Formula & Symmetry & Functional & Remark & Energy of mixing from Ca3ZnO4 and Ba3ZnO4 in the Cmmm structure [meV/atom] \\
\hline
orthorhombic Ba₂CaZnO₄ & Cmmm, No. 65 & r²SCAN+D4 & doubtful: it includes the strain energy of another functional's geometry & 117.1 \\
orthorhombic BaCa₂ZnO₄ & Cmmm, No. 65 & DFT (LDA) & doubtful: the cell and its end members may not have kept one structure & 42.82 \\